Calculated properties

r2SCAN+rVV10 gives As1 Ba6 Cl3 Se2 (C2/m, No. 12) a ⟨V_Bader⟩(Ba) of 29.9 Å³, a ⟨V_Bader⟩(As) of 44.9 Å³, a ⟨V_Bader⟩(Se) of 41.6 Å³ and a ⟨V_Bader⟩(Cl) of 33.9 Å³.
r2SCAN meta-GGA predicts that Ca4 Pd2 Sr1 (P2_1/m, No. 11) has a ⟨V_Bader⟩(Sr) of 26.7 Å³, a ⟨V_Bader⟩(Ca) of 21.3 Å³ and a ⟨V_Bader⟩(Pd) of 53.2 Å³.
r2SCAN meta-GGA predicts that Cu2TiGa (Fm-3m) has a ⟨V_Bader⟩(Cu) of 14.2 Å³, a ⟨V_Bader⟩(Ti) of 10.1 Å³ and a ⟨V_Bader⟩(Ga) of 14.6 Å³.
r2SCAN meta-GGA gives Cu1 F6 In1 Mg1 (P4_2nm, No. 102) a ⟨V_Bader⟩(Cu) of 12.4 Å³, a ⟨V_Bader⟩(Mg) of 4.6 Å³, a ⟨V_Bader⟩(In) of 11.4 Å³ and a ⟨V_Bader⟩(F) of 14.3 Å³.
r2SCAN+rVV10 gives Ca1 La2 N1 (R-3m, No. 166) a ⟨V_Bader⟩(Ca) of 31.5 Å³, a ⟨V_Bader⟩(La) of 32.7 Å³ and a ⟨V_Bader⟩(N) of 15.8 Å³.
r2SCAN meta-GGA predicts that Bi1 Mn2 Se4 (Cmcm, No. 63) has a ⟨V_Bader⟩(Bi) of 22.9 Å³, a ⟨V_Bader⟩(Mn) of 12.0 Å³ and a ⟨V_Bader⟩(Se) of 27.8 Å³.
r2SCAN+U+rVV10 predicts that Br3 Mn1 Rb1 (P6_3cm, No. 185) has a ⟨V_Bader⟩(Rb) of 29.7 Å³, a ⟨V_Bader⟩(Mn) of 11.8 Å³ and a ⟨V_Bader⟩(Br) of 37.3 Å³.
r2SCAN meta-GGA gives Cu3 Ga2 Y1 (P6_3/mmc, No. 194) a ⟨V_Bader⟩(Y) of 16.3 Å³, a ⟨V_Bader⟩(Cu) of 14.7 Å³ and a ⟨V_Bader⟩(Ga) of 17.8 Å³.
r2SCAN meta-GGA predicts that LaGe (Pnma) has a ⟨V_Bader⟩(La) of 25.7 Å³ and a ⟨V_Bader⟩(Ge) of 28.3 Å³.
r2SCAN+rVV10 predicts that As1 Au1 Te2 (P4/mmm, No. 123) has a ⟨V_Bader⟩(Au) of 22.9 Å³, a ⟨V_Bader⟩(As) of 21.4 Å³ and a ⟨V_Bader⟩(Te) of 26.2 Å³.
r2SCAN+U gives PbCu2(TeO3)2Cl2 (P21) a ⟨V_Bader⟩(Pb) of 21.8 Å³, a ⟨V_Bader⟩(Cu) of 10.8 Å³, a ⟨V_Bader⟩(Te) of 18.4 Å³, a ⟨V_Bader⟩(Cl) of 27.6 Å³ and a ⟨V_Bader⟩(O) of 14.0 Å³.
r2SCAN+rVV10 predicts that Al1 Ba2 Mg1 Pd2 (Ibam, No. 72) has a ⟨V_Bader⟩(Ba) of 33.8 Å³, a ⟨V_Bader⟩(Mg) of 7.5 Å³, a ⟨V_Bader⟩(Pd) of 39.7 Å³ and a ⟨V_Bader⟩(Al) of 11.0 Å³.
r2SCAN meta-GGA predicts that Mg6 Si2 Sr1 (P4/mmm, No. 123) has a ⟨V_Bader⟩(Sr) of 19.9 Å³, a ⟨V_Bader⟩(Mg) of 17.1 Å³ and a ⟨V_Bader⟩(Si) of 40.6 Å³.
r2SCAN+U gives Fe2 O11 V3 Zn1 (P-1, No. 2) a ⟨V_Bader⟩(Zn) of 8.9 Å³, a ⟨V_Bader⟩(Fe) of 9.3 Å³, a ⟨V_Bader⟩(V) of 7.2 Å³ and a ⟨V_Bader⟩(O) of 14.5 Å³.
r2SCAN meta-GGA predicts that Y2AuSi2 (C2/m) has a ⟨V_Bader⟩(Y) of 16.2 Å³, a ⟨V_Bader⟩(Au) of 25.1 Å³ and a ⟨V_Bader⟩(Si) of 22.6 Å³.
r2SCAN meta-GGA predicts that Ag3 Au9 Sr1 (C2/m, No. 12) has a ⟨V_Bader⟩(Sr) of 18.2 Å³, a ⟨V_Bader⟩(Ag) of 15.9 Å³ and a ⟨V_Bader⟩(Au) of 20.6 Å³.